First-principles data

Q: What does TASK on r²SCAN geometries give for InAs (F-43m) with Cl on 3.12% of the As sites (5.6×10²⁰ cm⁻³) (periodic array of neutral dopants, at the undoped r2SCAN+rVV10 lattice, site symmetry mm2, no spin-orbit coupling) (remark: not checked against measurements; the host is distorted throughout the cell)?
A: The electron–dopant coupling strength (RMS matrix element × cell volume, Δk = 0.90 Å⁻¹, 1.27 eV from the CB edge) is 110 eV Å³.

Q: What does r2SCAN give for Ce-doped In2O3 (Ia-3, 9.5×10²⁰ cm⁻³, 3.12% of In sites substituted) (neutral dopant in a periodic supercell, site coordinated by 6 O, undoped r2SCAN lattice parameters, site symmetry 2, without SOC) (remark: not checked against measurements; another form is close in energy, and other methods may prefer it; dopant states pin the Fermi level, so the carrier count is an estimate)?
A: The electron–dopant coupling strength (RMS matrix element × cell volume, Δk = 0.62 Å⁻¹, 1.21 eV from the CB edge) is 51 eV Å³.

Q: What does TASK on r²SCAN geometries give for ZnO (P63mc) with Cd on 1.39% of the Zn sites (5.9×10²⁰ cm⁻³) (periodic array of neutral dopants, at the undoped r2SCAN lattice, no spin-orbit coupling) (remark: not checked against measurements)?
A: The electron–dopant coupling strength (RMS matrix element × cell volume, Δk = 0.40 Å⁻¹, 0.54 eV from the CB edge) is 51 eV Å³.

Q: What does LAK on r²SCAN geometries give for diamond (Fd-3m) with 0.781% of the C atoms replaced by Sb (1.4×10²¹ cm⁻³) (periodic dopants in the neutral charge state, lattice vectors of the r2SCAN-relaxed undoped host, spin-orbit effects omitted) (remark: not checked against measurements)?
A: The electron–dopant coupling strength (RMS matrix element × cell volume, Δk = 0.88 Å⁻¹, 0.00 eV from the CB edge) is 53 eV Å³.

Q: What does TASK on r²SCAN geometries give for hydrogen-doped cubic SrTiO3 (space group Pm-3m), 4.17% O-site substitution, 2.1×10²¹ cm⁻³ (periodic dopants in the neutral charge state, lattice vectors of the r2SCAN-relaxed undoped host, spin-orbit effects omitted) (remark: not checked against measurements)?
A: The electron–dopant coupling strength (RMS matrix element × cell volume, Δk = 0.80 Å⁻¹, 0.09 eV from the CB edge) is 6 eV Å³.

Q: What does r2SCAN give for Zn2SnO4 (P4122) with 1.56% of the O atoms replaced by Cl (7.7×10²⁰ cm⁻³) (periodic array of neutral dopants, site beside 3 Zn and 1 Sn, at the undoped r2SCAN lattice, no spin-orbit coupling) (remark: not checked against measurements)?
A: The electron–dopant coupling strength (RMS matrix element × cell volume, Δk = 0.63 Å⁻¹, 1.11 eV from the CB edge) is 23 eV Å³.

Task: estimate the r²SCAN on r²SCAN+rVV10 geometries result for 2H-MoS2 (space group P63/mmc) doped with 2.3×10²¹ cm⁻³ iodine occupying 6.25% of the sulfur sites (layered bulk, periodic dopants (q = 0), undoped r2SCAN+rVV10 cell, w/o SOC) (remark: not checked against measurements; its carriers are neither clearly free nor bound).
Answer: electron–dopant coupling strength (RMS matrix element × cell volume, Δk = 1.14 Å⁻¹, 0.02 eV from the CB edge) 44 eV Å³

Q: What does TASK on r²SCAN geometries give for rutile GeO2 (P42/mnm) with F on 2.08% of the O sites (1.5×10²¹ cm⁻³) (periodic array of neutral dopants, at the undoped r2SCAN lattice, no spin-orbit coupling) (remark: not checked against measurements)?
A: The electron–dopant coupling strength (RMS matrix element × cell volume, Δk = 0.73 Å⁻¹, 1.54 eV from the CB edge) is 26 eV Å³.